First-principles data

Formula & Space group & System & Theory & Remark & Result \\
\hline
MnRhPtAl & F-43m & on the lattice of MnCoPtAl & r2SCAN & - & density of states N(E) averaged over approximately E_F ± 0.2 eV 0.276 states/eV per atom; Fermi velocity averaged over the Fermi surface 6.846 10⁵ m/s; spin polarization around the Fermi energy 33.81 %; largest local magnetic moment (spin contribution) 3.939 Bohr magnetons \\
LaPtCuGa & R3m, No. 160 & - & HSE06 & - & density of states N(E) averaged over approximately E_F ± 0.2 eV 0.442 states/eV per atom; Fermi velocity averaged over the Fermi surface 6.344 10⁵ m/s \\
La2Si & Cmcm & - & PBEsol & - & density of states N(E) averaged over approximately E_F ± 0.2 eV 1.062 states/eV per atom; G_Hill 18.83 GPa; Young's modulus (Voigt–Reuss–Hill average) 49.77 GPa; Drude ħω_p (rms average over x, y and z) 2.608 eV; (ρλ)_avg over directions 23.48 10⁻¹⁶ Ω m²; ν_VRH 0.322 \\
ScTi3 & Cmcm, No. 63 & - & r2SCAN+SOC & - & density of states N(E) averaged over approximately E_F ± 0.2 eV 0.823 states/eV per atom \\
Au2CuAg2Sn & R3m & - & HSE06 & doubtful: this method may have relaxed the cell to another structure than the given one & density of states N(E) averaged over approximately E_F ± 0.2 eV 0.300 states/eV per atom \\
ScNb2Si & P4/mmm & on the lattice of ScNb2Al & optB88-vdW & - & density of states N(E) averaged over approximately E_F ± 0.2 eV 0.868 states/eV per atom \\
NbFe4Pd & F-43m, No. 216 & - & r2SCAN+rVV10 & - & density of states N(E) averaged over approximately E_F ± 0.2 eV 0.607 states/eV per atom; spin polarization around the Fermi energy -38.13 %; largest local magnetic moment (spin contribution) 2.611 Bohr magnetons \\
Ti6AuTe2 & P-62m, No. 189 & - & LDA & doubtful: the average over energy may be far from the value at the Fermi level itself, and can even change the other way & density of states N(E) averaged over approximately E_F ± 0.2 eV 0.868 states/eV per atom \\